PBE gives an ultrathin sheet of NbS2 a WF of 5.30 eV.

PBEsol gives an ultrathin sheet of NbO2 a WF of 5.46 eV.

PBEsol gives an ultrathin sheet of FeVCl6 a WF of 6.15 eV.

PBEsol gives a sheet of H2FeO2 (-1% biaxial strain in its plane) a WF of 1.57 eV.

r2SCAN predicts that an ultrathin sheet of WVS2Se2 (remark: doubtful) has a WF of 5.88 eV.

PBEsol predicts that an ultrathin sheet of MoIrO4 has a WF of 6.54 eV.

r2SCAN predicts that a sheet of NbWTe4 (+3% biaxial strain in its plane) has a WF of 5.09 eV.

PBE gives an ultrathin sheet of FeSe (remark: doubtful) a WF of 4.38 eV.

r2SCAN+SOC gives an ultrathin sheet of SnZrTe4 a WF of 5.47 eV.

PW91 predicts that a sheet of WMoTe4 has a WF of 4.38 eV.

r2SCAN+D3(BJ)-ATM gives an ultrathin sheet of TiZrTe4 a WF of 4.94 eV.

PBEsol gives a sheet of CdCu3O4 (on the lattice of CdSn3O4) (remark: doubtful) a WF of 5.51 eV.

HSEsol gives an ultrathin sheet of PbAl2GeI2 (remark: doubtful) a WF of 4.04 eV.

PBEsol predicts that an ultrathin sheet of TiBr3 (+0.75% uniaxial strain along a shortest lattice vector) has a WF of 4.87 eV.

r2SCAN gives an ultrathin sheet of CoO2 (remark: doubtful: the run may have ended in a false, metastable or unconverged electronic or spin state) a WF of 8.09 eV.

r2SCAN gives an ultrathin sheet of HfSnS2Se2 (remark: doubtful) a WF of 6.09 eV.